First-principles data

| Formula | Case | Method | Remark | Result |
|---|---|---|---|---|
| V_O–H complex near the o-Hf₀.₅Zr₀.₅O₂(100)/a-SiO₂ interface | 1.9 Å into the amorphous SiO2 from interface 1 | r²SCAN | one site in one model; the passivant doesn't stay bonded at the defect; the same calculation in HSE06 missed its lab check | trap level E_t(+1/-1) referenced to E_V of orthorhombic Hf₀.₅Zr₀.₅O₂ 3.31 eV |
| O-vacancy–2F complex near the interface of an orthorhombic Hf₀.₅Zr₀.₅O₂(100) layer on amorphous Al₂O₃ | 0.0 Å into the amorphous Al2O3 from interface 1 | HISS | one site in one model; the glass itself may hold the carrier; the same calculation in HSE06 missed its lab check | trap level E_t(0/-2) referenced to E_V of orthorhombic Hf₀.₅Zr₀.₅O₂ 6.20 eV |